## InAl2P2As (No. 119)
GFN1-xTB (tight binding) results
remark: without LO-TO splitting
maximum zone-center phonon frequency (no LO-TO splitting): 389 cm⁻¹